DFT results

Tb2Ba3O5Cl2 (I4/mmm), under biaxial strain of +1.2% in the (110) plane by PBEsol → highest spin moment of any atom 5.764 μB, strain energy 2.411 meV atom⁻¹, mean in-plane stress (negative in compression) 1.572 GPa